Simulation summary

Boltzmann equation in the hybrid HSE06 gives tetragonal Be1 Cu2 Ge1 Te4 in #121 (temperature: 300) a mean relative phonon linewidth at 300 K (HSE06) of 1.0 % and a coherence fraction κC/κL at 300 K (HSE06, BTE) of 0.73 %.

Boltzmann equation in the hybrid HSE06 predicts that monoclinic Ge5 Te6 in #15 (temperature: 300) has a mean relative phonon linewidth at 300 K (HSE06) of 9.4 %.

Boltzmann equation in the hybrid HSE06 predicts that monoclinic Ga2 Mn3 O8 in #12 (temperature: 300) has a mean relative phonon linewidth at 300 K (HSE06) of 1.0 % and a coherence fraction κC/κL at 300 K (HSE06, BTE) of 1.67 %.

Boltzmann equation in the hybrid HSE06 predicts that In2Te in P-3m1 has a mean relative phonon linewidth at 300 K (HSE06) of 9.0 %.

Boltzmann equation in the hybrid HSE06 predicts that orthorhombic Hf1 O6 V2 in #60 (temperature: 300) has a mean relative phonon linewidth at 300 K (HSE06) of 2.2 % and a coherence fraction κC/κL at 300 K (HSE06, BTE) of 20.24 %.

Boltzmann equation in the hybrid HSE06 gives MnV2O5 in Cmcm (temperature: 300) a mean relative phonon linewidth at 300 K (HSE06) of 2.5 % and a coherence fraction κC/κL at 300 K (HSE06, BTE) of 7.17 %.

Boltzmann equation in the hybrid HSE06 gives Sr2ZnGe2O7 in P-421m a mean relative phonon linewidth at 300 K (HSE06) of 11.6 %.

Boltzmann equation in the hybrid HSE06 gives double perovskite Ba2MnMoO6 a mean relative phonon linewidth at 300 K (HSE06) of 3.2 %.

Boltzmann equation in the hybrid HSE06 predicts that two-layer pseudowollastonite (monocalcium silicate) has a mean relative phonon linewidth at 300 K (HSE06) of 11.1 %.

Boltzmann equation in the hybrid HSE06 predicts that monoclinic Cu2 Fe1 Na3 O6 in #12 (temperature: 300) has a mean relative phonon linewidth at 300 K (HSE06) of 4.8 % and a coherence fraction κC/κL at 300 K (HSE06, BTE) of 11.79 %.

Boltzmann equation in the hybrid HSE06 gives Ca4MnO5 in C2/m (temperature: 300) a mean relative phonon linewidth at 300 K (HSE06) of 4.9 % and a coherence fraction κC/κL at 300 K (HSE06, BTE) of 13.40 %.

Boltzmann equation in the hybrid HSE06 predicts that monoclinic Ca5 O6 V1 in #12 (temperature: 300) has a mean relative phonon linewidth at 300 K (HSE06) of 1.4 %.